Simulation summary

TlBaO3 (Pm-3m) by DFT-LDA → polycrystalline Poisson's ratio ν (Hill average) 0.300, longitudinal wave velocity of the polycrystalline aggregate 4.823 km s⁻¹, polycrystalline transverse sound velocity 2.580 km s⁻¹, Debye temperature from elastic wave velocities 347.0 K
rock-salt potassium hydride by AM05 → polycrystalline Poisson's ratio ν (Hill average) 0.191, longitudinal wave velocity of the polycrystalline aggregate 4.314 km s⁻¹, polycrystalline transverse sound velocity 2.665 km s⁻¹, Debye temperature from elastic wave velocities 307.2 K
Pt2MoCrTi4 (P4/mmm) by r²SCAN → polycrystalline Poisson's ratio ν (Hill average) 0.362, longitudinal wave velocity of the polycrystalline aggregate 5.222 km s⁻¹, polycrystalline transverse sound velocity 2.426 km s⁻¹, Debye temperature from elastic wave velocities 329.2 K
NiTa7 (Pm-3) by GGA-PBEsol → polycrystalline Poisson's ratio ν (Hill average) 0.335, longitudinal wave velocity of the polycrystalline aggregate 4.406 km s⁻¹, polycrystalline transverse sound velocity 2.197 km s⁻¹, Debye temperature from elastic wave velocities 285.1 K
LiTCB (P-43m) by GGA-PBEsol → polycrystalline Poisson's ratio ν (Hill average) 0.411, longitudinal wave velocity of the polycrystalline aggregate 5.459 km s⁻¹, polycrystalline transverse sound velocity 2.120 km s⁻¹, Debye temperature from elastic wave velocities 280.4 K
half-Heusler hafnium nickel stannide (F-43m) by BLYP → polycrystalline Poisson's ratio ν (Hill average) 0.255, longitudinal wave velocity of the polycrystalline aggregate 4.738 km s⁻¹, polycrystalline transverse sound velocity 2.716 km s⁻¹, Debye temperature from elastic wave velocities 331.8 K; vs lab value: Poisson's ratio 0.223 (half-Heusler, polycrystal, hot-pressed)
Ga2Ir3Ti (P4/mmm), at 5 GPa by r²SCAN → polycrystalline Poisson's ratio ν (Hill average) 0.328, longitudinal wave velocity of the polycrystalline aggregate 5.208 km s⁻¹, polycrystalline transverse sound velocity 2.633 km s⁻¹, Debye temperature from elastic wave velocities 365.3 K
CoRh5 (P-3m1) by GGA-PBEsol → polycrystalline Poisson's ratio ν (Hill average) 0.256, longitudinal wave velocity of the polycrystalline aggregate 6.406 km s⁻¹, polycrystalline transverse sound velocity 3.668 km s⁻¹, Debye temperature from elastic wave velocities 514.9 K
Cs3SO4F (P-43m) by HSE → polycrystalline Poisson's ratio ν (Hill average) 0.299, longitudinal wave velocity of the polycrystalline aggregate 3.144 km s⁻¹, polycrystalline transverse sound velocity 1.683 km s⁻¹, Debye temperature from elastic wave velocities 195.2 K
pyrite-type germanium oxide by AM05 → polycrystalline Poisson's ratio ν (Hill average) 0.249, longitudinal wave velocity of the polycrystalline aggregate 8.317 km s⁻¹, polycrystalline transverse sound velocity 4.808 km s⁻¹, Debye temperature from elastic wave velocities 772.8 K; vs lab value: GeO2 (amorphous): longitudinal speed of sound 3.61 km/s (290 K), Debye temperature 309 K (low-temperature limit); GeO2 (amorphous, vitreous): Poisson's ratio 0.197 (298 K); GeO2 (rutile, P42/mnm): transverse speed of sound 4.902 km/s (293 K, Hill average of single-crystal elastic constants, ultrasonic pulse)
GaFeMo2N (P4/mmm), on the lattice of Cr2FeGaN by r²SCAN → polycrystalline Poisson's ratio ν (Hill average) 0.287, longitudinal wave velocity of the polycrystalline aggregate 7.117 km s⁻¹, polycrystalline transverse sound velocity 3.888 km s⁻¹, Debye temperature from elastic wave velocities 561.1 K
Lu4NO3 (Pm-3m) by r²SCAN → polycrystalline Poisson's ratio ν (Hill average) 0.240, longitudinal wave velocity of the polycrystalline aggregate 5.043 km s⁻¹, polycrystalline transverse sound velocity 2.951 km s⁻¹, Debye temperature from elastic wave velocities 416.1 K